DFT results

G₀W₀@r²SCAN (with r²SCAN's spin-orbit coupling added) run on Ti₃SnO₈ (P2, no. 3) finished: calculated lowest direct G₀W₀ quasiparticle gap including SOC = 3.72 eV, calculated ΔEg (direct minus fundamental, SOC-corrected G0W0) = 0.00 eV
G₀W₀@r²SCAN (with r²SCAN's spin-orbit coupling added) run on AsS₂ (C2/m, no. 12) finished: calculated lowest direct G₀W₀ quasiparticle gap including SOC = 1.93 eV, calculated ΔEg (direct minus fundamental, SOC-corrected G0W0) = 0.29 eV
G₀W₀@r²SCAN (with r²SCAN's spin-orbit coupling added) run on defect chalcopyrite HgIn₂Te₄ finished: calculated lowest direct G₀W₀ quasiparticle gap including SOC = 1.18 eV, calculated ΔEg (direct minus fundamental, SOC-corrected G0W0) = 0.00 eV
G₀W₀@r²SCAN (with r²SCAN's spin-orbit coupling added) run on spinel Y₂CdSe₄ finished: calculated lowest direct G₀W₀ quasiparticle gap including SOC = 1.89 eV, calculated ΔEg (direct minus fundamental, SOC-corrected G0W0) = 0.00 eV
G₀W₀@r²SCAN (with r²SCAN's spin-orbit coupling added) run on InAl₂P₃ (Cc, no. 9) finished: calculated lowest direct G₀W₀ quasiparticle gap including SOC = 2.77 eV, calculated ΔEg (direct minus fundamental, SOC-corrected G0W0) = 0.19 eV
G₀W₀@r²SCAN (with r²SCAN's spin-orbit coupling added) run on matlockite-type SrBrF (P4/nmm, no. 129) finished: calculated lowest direct G₀W₀ quasiparticle gap including SOC = 7.84 eV, calculated ΔEg (direct minus fundamental, SOC-corrected G0W0) = 0.00 eV
G₀W₀@r²SCAN (with r²SCAN's spin-orbit coupling added) run on MgZrO₃ (R3̄, no. 148) finished: calculated lowest direct G₀W₀ quasiparticle gap including SOC = 7.02 eV, calculated ΔEg (direct minus fundamental, SOC-corrected G0W0) = 0.01 eV
G₀W₀@r²SCAN (with r²SCAN's spin-orbit coupling added) run on NaNbN2 (R-3m) finished: calculated lowest direct G₀W₀ quasiparticle gap including SOC = 2.06 eV, calculated ΔEg (direct minus fundamental, SOC-corrected G0W0) = 0.26 eV
G₀W₀@r²SCAN (with r²SCAN's spin-orbit coupling added) run on pyrite-type ZnSe₂ finished: calculated lowest direct G₀W₀ quasiparticle gap including SOC = 2.03 eV, calculated ΔEg (direct minus fundamental, SOC-corrected G0W0) = 0.31 eV
G₀W₀@r²SCAN (with r²SCAN's spin-orbit coupling added) run on BaMg2S3 (Immm) finished: calculated lowest direct G₀W₀ quasiparticle gap including SOC = 4.09 eV, calculated ΔEg (direct minus fundamental, SOC-corrected G0W0) = 0.34 eV
G₀W₀@r²SCAN (with r²SCAN's spin-orbit coupling added) run on Ga₂SbAs (I4̄2d, no. 122) finished: calculated lowest direct G₀W₀ quasiparticle gap including SOC = 0.93 eV, calculated ΔEg (direct minus fundamental, SOC-corrected G0W0) = 0.00 eV
G₀W₀@r²SCAN (with r²SCAN's spin-orbit coupling added) run on BeSiBiP (Cc) finished: calculated lowest direct G₀W₀ quasiparticle gap including SOC = 0.93 eV, calculated ΔEg (direct minus fundamental, SOC-corrected G0W0) = 0.06 eV